r2SCAN+D3(BJ)-ATM run on Sc2SbSe (No. 187) finished: density of states within about 0.4 eV of the Fermi level = 0.472 states/eV per atom
DFT-HSE06 run on GaPO2S2 (No. 1), neutral P-on-Ga antisite (PGa), supercell of 36 atoms (remark: doubtful: a label or description may not fit the structure that was computed) finished: mean outward shift of the defect site's first shell of neighbours = -0.314 Å